At the r2SCAN level, Ta2Nb2Pt [#8] (uniaxial strain ∥ [010]: +3.6%, transverse dimensions constant) shows a density of states within about 0.2 eV of the Fermi energy of 0.779 states/eV per atom, a strain energy Es of 19.12 meV/atom and a uniaxial tensile stress (negative in compression) of 9.425 GPa. According to LDA, KCl3 (potassium trichloride) [#166] has a V/N of 35 Å^3/atom. According to PBEsol, RbKBaSrBr6 [#146] has a bulk modulus B of 17 GPa. At the r²SCAN0 level, K2Li2ThO4 [#12] shows a computed min. direct gap of 5.690 eV.